{"compound": "Sc2CoIn8", "space_group": "P4/mmm", "method": "r²SCAN", "mean atomic volume [Å^3/atom]": 21.5}
{"compound": "trigonal PuFr₂Cl₆", "space_group": "#164", "method": "r²SCAN+rVV10", "volume magnetization μ0M [T]": 0.16}
{"compound": "monoclinic AuSb₂P", "space_group": "#8", "method": "r²SCAN", "optical reflectivity R at 450 nm [%]": 68, "optical reflectivity R at 550 nm [%]": 65, "optical reflectivity R at 633 nm [%]": 67, "optical reflectivity R at 650 nm [%]": 67}
{"compound": "SnH3F9", "space_group": "Cc", "method": "r²SCAN+rVV10", "average QTAIM atomic volume of Sn [Å3]": 9.3, "average QTAIM atomic volume of H [Å3]": 0.9, "average QTAIM atomic volume of F [Å3]": 14.8}
{"compound": "monoclinic SnCa₂Na₄P₄", "space_group": "#9", "system": "119Sn Mössbauer spectrum", "method": "r²SCAN+rVV10", "isomeric shift of Sn referred to CaSnO₃ or SnO₂ [mm/s]": 1.41, "ΔEQ(Sn) [mm/s]": 0.40, "electric field gradient (EFG) Vzz at tin nuclei [×10²¹ V/m²]": -4.23, "asymmetry parameter of the electric field gradient at Sn": 0.90}
{"compound": "hexagonal Au₅K", "space_group": "#191", "method": "r²SCAN", "orbital-resolved DOS at EF for Au 5d (eV⁻¹ per Au atom)": 0.071}
{"compound": "hexagonal Sn", "space_group": "#191", "experimental value": "Sn (α, Fd-3m): band gap 0.0 eV (0 K)", "method": "HSE", "calculated VBM–CBM gap [eV]": 0.00}
{"compound": "BaZnSnSb2", "space_group": "Cmc21", "method": "r²SCAN+rVV10", "compression modulus [GPa]": 37}
{"compound": "monoclinic Cr₅As", "space_group": "#12", "method": "r²SCAN", "calculated VBM–CBM gap [eV]": 0.00}
{"compound": "orthorhombic MnTmKTe₃", "space_group": "#63", "method": "r²SCAN+rVV10", "mean atomic volume [Å^3/atom]": 32.2}
{"compound": "orthorhombic CrNiBaS₃", "space_group": "#63", "method": "r²SCAN", "N(EF) [per eV per atom]": 0.38}
{"compound": "MgHfPd2Cu2Al2", "space_group": "P-4m2", "method": "r²SCAN", "plasma frequency [eV]": 4.67, "RMS Fermi velocity [×10⁵ m/s]": 5.75, "resistivity–mean free path product (ρλ) [×10⁻¹⁶ Ω m²]": 14.3, "lowest free-carrier plasma energy [eV]": 4.32, "largest intraband plasma frequency [eV]": 4.83, "figure of merit ρλ along the optimal transport axis [×10⁻¹⁶ Ω m²]": 13.8}
{"compound": "monoclinic MnCoKS₃", "space_group": "#11", "method": "r²SCAN", "mean atomic volume [Å^3/atom]": 22.4}
{"compound": "orthorhombic In₃IrF", "space_group": "#65", "method": "HSE", "calculated Eg (with SOC) [eV]": 0.00}
{"compound": "orthorhombic Tl₃LiTe₂", "space_group": "#72", "method": "r²SCAN+rVV10", "calculated VBM–CBM gap [eV]": 0.09}
{"compound": "tetragonal ordered NbW₀.₈Mo₀.₂", "space_group": "#123", "method": "r²SCAN", "unscreened plasma energy of the conduction electrons [eV]": 7.87, "smallest principal value of unscreened ħω_p [eV]": 7.41, "energy of the lowest plasmon mode [eV]": 12.24, "−ε′/ε″ (633 nm)": 0.24, "solar absorptance of an opaque sample [%]": 33, "visible light transmittance of a 10 nm film [%]": 22}